- SrFe2F6 (P-31m, no. 162): r2SCAN+rVV10 net moment 0.89 μB per atom
- TlHgInCl6 (P312, no. 149): DFT (r2SCAN) mean electron mass 0.77 electron masses
- Ta2NbWRu2 (Cmmm), +3% uniaxial strain along [001], other dimensions held: PET-OMAD-S (machine-learned potential) (remark: without LO-TO splitting) top optical phonon 215 cm⁻¹
- Ta5V (Cmmm, no. 65): HISS lowest optical phonon at the zone centre (negative if imaginary) 76.72 cm⁻¹
- Si4GeSn3 (R3m, no. 160), under biaxial strain of -2% in the (0001) plane: DFT (r2SCAN) strain normal to the (0001) plane 1.019 %
- AuCu (Pm-3m, no. 221): DFT-PBEsol energy of formation -0.05 eV per atom [lab value: AuCu (phase not stated): formation enthalpy = -4.46 kcal/mol (298.15 K)]
- Ir2CuNi (I-4m2, no. 119): PET-OMat-S (machine-learned potential) shear modulus (Hill average) 97.53 GPa, Young's modulus (Hill average) 257.8 GPa, elastic constant C11 314.0 GPa, elastic constant C12 198.4 GPa, elastic constant C13 196.3 GPa, elastic constant C33 363.2 GPa
- In2BNAs2 (Cm), on the lattice of In2BNP2: PET-OMat-S (machine-learned potential) (remark: without LO-TO splitting) top optical phonon 997 cm⁻¹
- MgVO3 (Cmcm), -0.8% biaxial strain in the (100) plane: DFT (r2SCAN) net moment 0.20 μB per atom
- Zn6Ta3VO16 (Cm, no. 8): DFT (r2SCAN) energy of formation -2.28 eV per atom
- Mg2Pb3S5 (R-3m, no. 166), +2% strain along the [1-100] axis, no transverse cell relaxation: DFT (r2SCAN) mean distance to the nearest neighbour 2.819 Å, shortest distance from S to its first shell of neighbours 2.685 Å, longest distance from S to its first shell of neighbours 2.990 Å
- BaPb2F6 (Immm), at 7.5 GPa: DFT (r2SCAN) volume 16.6 Å³ per atom
- TiRhSi (P6_3/mmc, no. 194): DFT (LDA) calculated band gap 0.00 eV
- Sr4ZnTl (P4/mmm, no. 123): HSE12s elastic constant C33 29.53 GPa, elastic constant C44 14.05 GPa, Poisson's ratio (Hill average) 0.180, longitudinal speed of sound in a polycrystal 2.964 km/s, transverse speed of sound in a polycrystal 1.851 km/s, elastic Debye temperature 176.7 K
- Ti3ReAu2 (P4/mmm): DFT (LDA) density of states within about 0.2 eV of the Fermi level 0.928 states/eV per atom, largest spin moment on one atom 0.000 μB
- Cu3Au-type MnNi3, +2% strain along the [001] axis, no transverse cell relaxation: HISS calculated band gap 0.00 eV [lab value: unstrained MnNi3 (ordered fcc, Pm-3m): band gap = 0 eV (metallic, no gap)]